First-principles data

| Compound | Case | Functional | Remark | Result |
|---|---|---|---|---|
| amorphous-phase InGaZnO₄ | O atom (bonded to 1 In, 1 Ga and 1 Zn; 3.51 Å from the defect) at an O vacancy (charge +2; the missing O was bonded to 1 Ga and 2 Zn; nearest metals Zn at 2.3 Å, Zn at 3.0 Å, Ga at 3.4 Å, Zn at 3.5 Å and Ga at 3.6 Å) | LAK on r²SCAN geometries | such values missed their lab check; a learned potential made the glass; includes a lasting rearrangement of the glass | ¹⁷O C_Q 4.43 MHz |
| adsorbed NO on CH₃-terminated amorphous SiO₂, with 4.1 CH₃ per nm² bonded to surface Si | coverage 0.69 per nm², intact | HSE06-D3//r²SCAN+rVV10 | not checked against measurements; one small patch, and a learned potential made the glass; at best metastable, as a reacted form is lower in r2SCAN+rVV10 | adsorption energy, negative when adsorption is favourable -0.21 eV |